Computed values

| Compound | Symmetry | Case | Theory | Theoretical band gap [eV] |
|---|---|---|---|---|
| tetragonal C1 S2 | P42/mnm | at 2 GPa | r2SCAN0 | 4.3 |